{"formula": "MoHCp(CO)2 adsorbed on Mo(110)", "xc": "rev-vdW-DF2", "remark": "some starts fell apart, so it may be short-lived", "largest C-O bond length inside the adsorbate [Å]": 1.37, "adsorbate Mo–H bond length [Å]": 1.91}
{"formula": "SiClOC(CH3)(CHC(CH3)(O)) adsorbed on Sc/Si-terminated ScSi(010) (axes c < a < b)", "xc": "rev-vdW-DF2", "remark": "the program warned about an electronic state", "largest C-O bond length inside the adsorbate [Å]": 1.46, "adsorbate O–Si bond length [Å]": 1.71, "adsorbate Si–Cl bond length [Å]": 2.33}
{"formula": "Ru(CH2CHCHCH)(CO)3 adsorbed on Ru(0001)", "xc": "rev-vdW-DF2", "largest C-O bond length inside the adsorbate [Å]": 1.25, "adsorbate Ru–O bond length [Å]": 2.21}
{"formula": "Rh(CH3C(O)CC(CH3)O)(CO)2 adsorbed on Al/Rh-terminated RhAl(110)", "xc": "rev-vdW-DF2", "largest C-O bond length inside the adsorbate [Å]": 1.33}
{"formula": "Ni(CO)4* on Ni/Si-terminated NiSi(111) with Si* preadsorbed at 5.2 nm⁻²", "case": "1.16 nm² surface supercell", "xc": "rev-vdW-DF2", "remark": "the surface itself rearranges; an adsorbed state may be short-lived", "largest C-O bond length inside the adsorbate [Å]": 1.41}
{"formula": "Mo2N(001) slab (β phase, Mo/N termination) with Mo(NH)(CO)3 adsorbed", "xc": "rev-vdW-DF2", "largest C-O bond length inside the adsorbate [Å]": 1.36, "adsorbate Mo–N bond length [Å]": 2.17, "adsorbate N–H bond length [Å]": 1.03}